With r2SCAN, against HSE06's band edges, we obtain for bismuth-site vanadium in Bi2 Mo1 O6 [Aea2] a defect's deepest level, from the nearer band edge of 0.94 eV, a peak of the defect's emission of 1.06 eV and a defect's classical barrier to capture of 0.23 eV. With DFT (r2SCAN), we obtain for SrMg9Ag3 [C2/m] a density of 3.61 g/cm³, an energy above competing phases of 19 meV/atom, a cohesive energy of 2.12 eV/atom and a states at Fermi level of 0.46 per eV per atom. With a learned potential, on slabs that it relaxed and DFT didn't, we obtain for Nb1 S1 [P-6m2] a mean surface energy of the equilibrium shape, from slabs that a learned potential relaxed and DFT didn't of 1.541 J/m², a share of the equilibrium shape on its main form of face, from slabs that a learned potential relaxed and DFT didn't of 57 %, a flatness of the equilibrium shape, from slabs that a learned potential relaxed and DFT didn't of 1.1, an elongation of the equilibrium shape, from slabs that a learned potential relaxed and DFT didn't of 1 and a sphericity of the equilibrium shape, from slabs that a learned potential relaxed and DFT didn't of 0.95. Calculations on La3 O18 Re1 Si5 Sr1 [P1] with DFT (r2SCAN) yield a density of 4.37 g/cm³ and a cohesive energy of 6.48 eV/atom. With DFT (r2SCAN), we obtain for Nb4 Ta1 W4 [I4/mmm] a shear modulus of 71 GPa and a Young's modulus of 193 GPa. With RPBE, we obtain for the (001) surface plane of Ni1 Si1 Sr2 [Amm2] an adsorption energy of CO by RPBE of -1.80 eV. Calculations on alpha-NaCoPO4 with r2SCAN+rVV10 yield a bulk modulus of 110 GPa. Calculations on Ge63 Ru1 [P-43m] with DFT (r2SCAN) yield a net moment of 0.0 μB per atom.